When V_N^{0} (next to 3 Nb and 3 Ta) in Ta2NbN3 (P6_3/mmc) (supercell of 48 atoms) is calculated with HSE06, the DOS within ~0.4 eV of E_F is 0.232 states/eV per atom.
We ran PBEsol on Ag2Ga3Al6 (R-3m) and found that its DOS within ~0.4 eV of E_F is 0.350 states/eV per atom.
When a (110) slab of Cu2HgGeSe2Te2 (Fmm2) (d_slab = 6.0 Å) is calculated with HSE06, the theoretical band gap E_g is 1.2 eV.
When Hf_Nb in NbW7 (P4/mmm) (1 out of 4) is calculated with BLYP (remark: doubtful: it includes the strain energy of another functional's geometry), the substitution energy E_sub is 0.1 eV.